1. free pair of neutral germanium and rhenium atoms, spin treatment: unrestricted, state: lowest found: scalar-relativistic LDA (remark: unlike r2SCAN's) Nα − Nβ at R = 1.3 Å 1
2. an isolated pair of neutral C and Tc atoms, lowest electronic state found, spin-unrestricted: scalar-relativistic r²SCAN Nα − Nβ at R = 1 Å 1, Nα − Nβ at R = 1.1 Å 1, Nα − Nβ at R = 1.3 Å 3, Nα − Nβ at R = 1.4 Å 3
3. free pair of neutral silicon and lead atoms, spin treatment: unrestricted, state: lowest found: scalar-relativistic PBE0 (remark: unlike r2SCAN's) Nα − Nβ at R = 0.35 Å 0.00, Nα − Nβ at R = 0.4 Å 0.00, Nα − Nβ at R = 0.6 Å 0.00
4. free pair of neutral potassium and selenium atoms, spin treatment: unrestricted, state: lowest found: scalar-relativistic r²SCAN Nα − Nβ at R = 1.1 Å 1, Nα − Nβ at R = 1.2 Å 1, Nα − Nβ at R = 1.3 Å 1, Nα − Nβ at R = 1.4 Å 1, Nα − Nβ at R = 1.5 Å 1, Nα − Nβ at R = 1.6 Å 1
5. an isolated pair of neutral Mo and Rh atoms, lowest electronic state found, spin-unrestricted: scalar-relativistic r²SCAN Nα − Nβ at R = 1.5 Å 3, Nα − Nβ at R = 1.6 Å 3, Nα − Nβ at R = 1.8 Å 3
6. an isolated pair of neutral Nb and Ta atoms, lowest electronic state found, spin-unrestricted: scalar-relativistic r²SCAN (remark: spin-contaminated, so the true ground state's may differ) Nα − Nβ at R = 2 Å 0.00
7. free pair of neutral ruthenium and platinum atoms, spin treatment: unrestricted, state: lowest found: scalar-relativistic r²SCAN Nα − Nβ at R = 1.1 Å 2, Nα − Nβ at R = 1.2 Å 2, Nα − Nβ at R = 1.3 Å 2, Nα − Nβ at R = 1.4 Å 2, Nα − Nβ at R = 1.5 Å 2, Nα − Nβ at R = 1.6 Å 2
8. free pair of neutral cobalt and cesium atoms, spin treatment: unrestricted, state: lowest found: scalar-relativistic LDA (remark: unlike r2SCAN's) Nα − Nβ at R = 0.4 Å 2, Nα − Nβ at R = 0.5 Å 2, Nα − Nβ at R = 0.6 Å 0.00, Nα − Nβ at R = 1.8 Å 0.00
9. an isolated pair of neutral O and Ar atoms, lowest electronic state found, spin-unrestricted: scalar-relativistic r²SCAN Nα − Nβ at R = 0.35 Å 2, Nα − Nβ at R = 0.4 Å 0.00, Nα − Nβ at R = 0.45 Å 0.00, Nα − Nβ at R = 0.5 Å 0.00, Nα − Nβ at R = 0.6 Å 0.00, Nα − Nβ at R = 0.7 Å 0.00
10. free pair of neutral carbon and tin atoms, spin treatment: unrestricted, state: lowest found: scalar-relativistic r²SCAN Nα − Nβ at R = 0.15 Å 0.00, Nα − Nβ at R = 0.2 Å 0.00, Nα − Nβ at R = 0.25 Å 0.00, Nα − Nβ at R = 0.3 Å 0.00, Nα − Nβ at R = 0.35 Å 0.00, Nα − Nβ at R = 0.4 Å 0.00
11. free pair of neutral arsenic and silver atoms, spin treatment: unrestricted, state: lowest found: scalar-relativistic r²SCAN Nα − Nβ at R = 0.4 Å 0.00, Nα − Nβ at R = 0.45 Å 0.00, Nα − Nβ at R = 0.5 Å 0.00, Nα − Nβ at R = 0.6 Å 0.00, Nα − Nβ at R = 0.7 Å 0.00, Nα − Nβ at R = 0.8 Å 0.00
12. free pair of neutral scandium and selenium atoms, spin treatment: unrestricted, state: lowest found: scalar-relativistic LDA (remark: unlike r2SCAN's) Nα − Nβ at R = 1.2 Å 1, Nα − Nβ at R = 1.3 Å 1, Nα − Nβ at R = 1.4 Å 1
13. free pair of neutral tantalum and rhenium atoms, spin treatment: unrestricted, state: lowest found: scalar-relativistic ωB97M-V (remark: unlike r2SCAN's) Nα − Nβ at R = 0.6 Å 0.00, Nα − Nβ at R = 0.7 Å 0.00, Nα − Nβ at R = 2 Å 2
14. free pair of neutral potassium and titanium atoms, spin treatment: unrestricted, state: lowest found: scalar-relativistic r²SCAN Nα − Nβ at R = 1.1 Å 3, Nα − Nβ at R = 1.2 Å 3, Nα − Nβ at R = 1.3 Å 3, Nα − Nβ at R = 1.4 Å 3, Nα − Nβ at R = 1.5 Å 3, Nα − Nβ at R = 1.6 Å 3
15. free pair of neutral chromium and hafnium atoms, spin treatment: unrestricted, state: lowest found: scalar-relativistic ωB97M-V (remark: unlike r2SCAN's) Nα − Nβ at R = 0.3 Å 0.00, Nα − Nβ at R = 0.35 Å 0.00
16. free pair of neutral nitrogen and lanthanum atoms, spin treatment: unrestricted, state: lowest found: scalar-relativistic PBE0 (remark: unlike r2SCAN's) Nα − Nβ at R = 0.8 Å 0.00
17. free pair of neutral rubidium and hafnium atoms, spin treatment: unrestricted, state: lowest found: scalar-relativistic LDA (remark: unlike r2SCAN's) Nα − Nβ at R = 0.5 Å 1
18. free pair of neutral nitrogen and yttrium atoms, spin treatment: unrestricted, state: lowest found: scalar-relativistic ωB97M-V (remark: unlike r2SCAN's) Nα − Nβ at R = 0.8 Å 0.00
19. an isolated pair of neutral Mn and Lu atoms, lowest electronic state found, spin-unrestricted: scalar-relativistic PBE0 (remark: unlike r2SCAN's) Nα − Nβ at R = 0.3 Å 0.00, Nα − Nβ at R = 0.35 Å 0.00
20. an isolated pair of neutral O and Mo atoms, lowest electronic state found, spin-unrestricted: scalar-relativistic CCSD(T) (remark: unlike r2SCAN's) Nα − Nβ at R = 1.5 Å 2
21. free pair of neutral zirconium and lead atoms, spin treatment: unrestricted, state: lowest found: scalar-relativistic Hartree-Fock (remark: unlike r2SCAN's) Nα − Nβ at R = 0.35 Å 2, Nα − Nβ at R = 2 Å 4, Nα − Nβ at R = 2.2 Å 4
22. free pair of neutral boron and iridium atoms, spin treatment: unrestricted, state: lowest found: scalar-relativistic r²SCAN (remark: spin-contaminated, so the true ground state's may differ) Nα − Nβ at R = 0.9 Å 0.00
23. free pair of neutral phosphorus and manganese atoms, spin treatment: unrestricted, state: lowest found: scalar-relativistic CCSD(T) (remark: unlike r2SCAN's) Nα − Nβ at R = 1.2 Å 4, Nα − Nβ at R = 1.3 Å 2, Nα − Nβ at R = 1.5 Å 2, Nα − Nβ at R = 1.6 Å 2
24. an isolated pair of neutral Sr and Os atoms, lowest electronic state found, spin-unrestricted: scalar-relativistic LDA (remark: unlike r2SCAN's) Nα − Nβ at R = 1.8 Å 0.00
25. free pair of neutral indium and lead atoms, spin treatment: unrestricted, state: lowest found: scalar-relativistic LDA (remark: unlike r2SCAN's) Nα − Nβ at R = 2.2 Å 1
26. free pair of neutral titanium and xenon atoms, spin treatment: unrestricted, state: lowest found: scalar-relativistic CCSD(T) (remark: less sure, as one determinant describes the pair poorly; unlike r2SCAN's) Nα − Nβ at R = 2 Å 2
27. an isolated pair of neutral Sb and Lu atoms, lowest electronic state found, spin-unrestricted: scalar-relativistic ωB97M-V (remark: unlike r2SCAN's) Nα − Nβ at R = 1.3 Å 0.00, Nα − Nβ at R = 1.4 Å 0.00
28. an isolated pair of neutral Cu and Xe atoms, lowest electronic state found, spin-unrestricted: scalar-relativistic r²SCAN Nα − Nβ at R = 0.3 Å 1, Nα − Nβ at R = 0.35 Å 1, Nα − Nβ at R = 0.4 Å 1, Nα − Nβ at R = 0.45 Å 3, Nα − Nβ at R = 0.5 Å 3, Nα − Nβ at R = 0.6 Å 1
29. free pair of neutral germanium and barium atoms, spin treatment: unrestricted, state: lowest found: scalar-relativistic r²SCAN (remark: spin-contaminated, so the true ground state's may differ) Nα − Nβ at R = 0.45 Å 0.00
30. an isolated pair of neutral Nb and Hf atoms, lowest electronic state found, spin-unrestricted: scalar-relativistic ωB97M-V (remark: unlike r2SCAN's) Nα − Nβ at R = 0.35 Å 3, Nα − Nβ at R = 1.8 Å 3, Nα − Nβ at R = 2.2 Å 1
31. free pair of neutral beryllium and zirconium atoms, spin treatment: unrestricted, state: lowest found: scalar-relativistic Hartree-Fock (remark: unlike r2SCAN's) Nα − Nβ at R = 0.125 Å 4, Nα − Nβ at R = 0.15 Å 4, Nα − Nβ at R = 0.2 Å 4, Nα − Nβ at R = 0.25 Å 4, Nα − Nβ at R = 1.6 Å 6
32. free pair of neutral neon and lead atoms, spin treatment: unrestricted, state: lowest found: scalar-relativistic r²SCAN Nα − Nβ at R = 1.2 Å 2, Nα − Nβ at R = 1.3 Å 2, Nα − Nβ at R = 1.4 Å 2, Nα − Nβ at R = 1.5 Å 2, Nα − Nβ at R = 1.6 Å 2, Nα − Nβ at R = 1.8 Å 2